First-principles data

[HSE] AuCu₂(001) surface [I4₁/amd, #141], film 23.0 angstroms in thickness: calculated band gap Eg = 0.00 eV
[r²SCAN] Mo₃S₃Se₂Te [P3m1, #156], neutral S-site vacancy (site 2 of 3), 36-atom host supercell, chemical potentials taken from the elemental phases (remark: doubtful: it includes the strain energy of another functional's geometry): energy of formation = 3.35 eV
[PBEsol+D3(BJ)] CdO [I4/m], (100) surface, 9.0 Å film: surface formation energy = 0.54 J/m2 [experimental value: CdO (Fm-3m): mean surface energy = 0.5 J/m² (rough surface enthalpy from heat of dissolution of powder, heat of solution calorimetry)]
[HSE12] LaYSbO₂(100) surface [I4mm, #107], film 9.8 angstroms in thickness (remark: doubtful: it includes the strain energy of another functional's geometry): surface formation energy = 0.84 J/m2
[r²SCAN+SOC] CdZnTe₂ [P1, #1], Li-on-Zn substitution (site 1 of 3), 1 out of 6: calculated largest spacing between adjacent energy levels near the Fermi level = 1.267 eV, calculated E_gap (HOMO-LUMO) = 0.000 eV
[HSE06+D3] ZrSnSe4 [P21/m]: mean atomic volume = 26.5 A^3/atom
[PBEsol+SOC] cotunnite HfO₂, Co-on-Hf substitution, x_Co = 25%: total magnetization of the cell = 0.998 Bohr magnetons, highest spin moment of any atom = 0.796 Bohr magnetons, max. abs. orbital moment on a single atom = 0.090 Bohr magnetons
[DFT-LDA] Y₂Zn₃Ge [Fmmm, #69]: density of electronic states g(E) within roughly 0.4 eV on either side of the Fermi level = 0.536 states/eV per atom
[GGA-PBEsol] Pt3ZnPb2 [Cmcm]: K0 = 121 GPa
[HSE] Mg₄Pt₅Al [P4/mmm, #123], Ga-on-Al substitution, 1 out of 4: substitution energy = 0.97 eV
[SevenNet-0 (machine-learned potential)] CaPd2Au10 [P-1], neutral Au vacancy (10-fold site), 26-atom cell, from the pure elements: energy of formation = 0.46 eV
[GGA-PBEsol] Mg6Pt5Au [P2/m]: density of electronic states g(E) within roughly 0.4 eV on either side of the Fermi level = 0.238 states/eV per atom